Task: estimate the r2SCAN+rVV10 result for a C atom (in C6H15O3Si; bonded to 3 H and C; one of 3 alike) of the adsorbed product of the step O-H* + Si(OEt)4 → O-Si(OEt)3* + EtOH on hydroxylated monoclinic HfO2(-111), with 2.3 terminal OH and 2.3 bridging OH per nm² (coverage 0.76 per nm²) (remark: the product may have lower forms).
Answer: length of the C–H bond 1.09 angstrom, internuclear distance of the carbon-carbon bond 1.51 angstrom and vertical offset Δz from the highest non-H atom of the pre-adsorption surface 2.0 angstrom

Task: estimate the r2SCAN+rVV10 result for a C atom (in a molecule with no bond to the surface; bonded to H and 2 C; one of 5 alike) of intact adsorbed SiPh(OMe)3 on a-SiO2 with OH coverage of 4.1 nm⁻² (coverage 0.69 per nm²) (remark: one small patch, and a learned potential made the glass; the surface is metastable, as it has a lower form).
Answer: length of the C–H bond 1.08 angstrom, internuclear distance of the carbon-carbon bond 1.39 angstrom and vertical offset Δz from the highest non-H atom of the pre-adsorption surface -1.6 angstrom

Q: What does r2SCAN+rVV10 give for a C atom (in C6H14N; bonded to H, N and 2 C; one of 2 alike) of the adsorbed product of the step SiH3(NiPr2) → SiH3* + NiPr2* on bare Mo(110) (coverage 0.89 per nm²) (remark: the product may have lower forms)?
A: The length of the C–H bond is 1.12 angstrom, the length of the C–N bond is 1.49 angstrom, the internuclear distance of the carbon-carbon bond is 1.53 angstrom and the vertical offset Δz from the highest non-H atom of the pre-adsorption surface is 2.7 angstrom.

Q: What does r2SCAN+rVV10 give for a C atom (bonded to H and 2 C) of intact adsorbed hexafluoroacetylacetone (enol) on amorphous Al2O3 with 7.2 OH per nm² (coverage 0.90 per nm²) (remark: one small patch, and a learned potential made the glass; the surface is metastable, as it has a lower form)?
A: The length of the C–H bond is 1.08 angstrom, the internuclear distance of the carbon-carbon bond is 1.39 angstrom and the vertical offset Δz from the highest non-H atom of the pre-adsorption surface is 1.5 angstrom.

Q: What does r2SCAN+rVV10 give for a C atom (bonded to 3 H and B) of intact adsorbed BMe3 on clean RuAl(110) (coverage 1.00 per nm²)?
A: The length of the C–H bond is 1.10 angstrom, the length of the C–B bond is 1.65 angstrom and the vertical offset Δz from the highest non-H atom of the pre-adsorption surface is 2.6 angstrom.

Q: What does RPBE at r2SCAN's lattice give for the C-H pair (C_Si–H_i) in Si (charge +1, C3v symmetry)?
A: The C–H bond length at the defect (64-site supercell) is 1.119 angstrom.

Q: What does r2SCAN+rVV10 give for a C atom (bonded to H, 2 C and Ru; one of 7 alike) of intact adsorbed Ru(EtCp)2 on (2×2)-O/Ru(0001) (0.25 ML, hcp hollow) (coverage 0.99 per nm²)?
A: The length of the C–H bond is 1.08 angstrom, the internuclear distance of the carbon-carbon bond is 1.43 angstrom, the length of the C–Ru bond is 2.18 angstrom and the vertical offset Δz from the highest non-H atom of the pre-adsorption surface is 3.9 angstrom.

Task: estimate the r2SCAN+rVV10 result for a C atom (in C4H12NSi; bonded to 3 H and N; one of 2 alike) of reacted SiMe2(NMe2)2 (split into C4H12NSi (on Ge and Si) and C2H6N (on Si)) on clean Si0.5Ge0.5(100)-p(2×2) with buckled dimers (coverage 0.82 per nm²) (remark: one random arrangement of the alloy; other products may be lower).
Answer: length of the C–H bond 1.09 angstrom, length of the C–N bond 1.49 angstrom and vertical offset Δz from the highest non-H atom of the pre-adsorption surface 0.9 angstrom

Task: estimate the r2SCAN+rVV10 result for a C atom (bonded to H, 2 C and Ru; one of 7 alike) of intact adsorbed Ru(EtCp)2 on clean Ir(111) surface (coverage 0.98 per nm²) (remark: partly dissociated, with a bond stretched by over 18%; at best metastable, as a reacted form is lower).
Answer: length of the C–H bond 1.08 angstrom, shortest C–C bond length 1.41 angstrom, max. C-C bond distance 1.47 angstrom, length of the C–Ru bond 2.17 angstrom and vertical offset Δz from the highest non-H atom of the pre-adsorption surface 3.1 angstrom